InGaZnO4 (amorphous, low density, 5.24 g/cm³), O atom (bonded to 2 In and 2 Ga; to 1 In and 2 Ga without the defect; 2.61 Å from the defect) at interstitial H (charge -1; as H on metal; nearest metals Ga at 1.5 Å, Zn at 2.7 Å, Ga at 2.8 Å, Ga at 3.0 Å and In at 3.0 Å) by HSE06 on r²SCAN geometries (remark: such values missed their lab check; a learned potential made the glass; usually not the lowest form at this charge) → quadrupole coupling C_Q of ¹⁷O -2.70 MHz